DFT results

- BaSr3Pd (Cmc21), (110) surface, 7.4 Å film: PBEsol work function 2.33 eV
- Ti₂MoCr₃ (P4/mmm): HSE06 calculated band gap 0.00 eV
- TiPtAu(001) slab (P4/nmm), 8.5-Å-thick slab: TM work function 5.02 eV
- LaIrZn, slab cut parallel to the (112̄0) plane, t ≈ 11 Å, outermost Ir atoms replaced with Co: N12 density of states within about 0.2 eV of the Fermi level 0.661 states/eV per atom
- IrCu₂Al₄ (Cmmm), Ag_Cu, 12.5% Ag substitution: r²SCAN lattice constant a 6.122 Å, lattice constant b 8.123 Å, lattice constant c 4.100 Å, mean distance from the doped site to its 12 nearest neighbours 2.730 Å, change in volume per atom 1.659 %
- Li₂CaMgCl₆ (R3), Ag_Mg, 1 out of 4: r²SCAN substitution energy 5.36 eV
- ZnO₂ (Pa3̄): PBEsol longitudinal speed of sound in a polycrystal 6.686 km/s, transverse speed of sound in a polycrystal 3.487 km/s, elastic Debye temperature 545.4 K
- GeAsF₅ (P1): LDA (remark: doubtful: it includes the strain energy of another functional's geometry) formation energy -2.20 eV per atom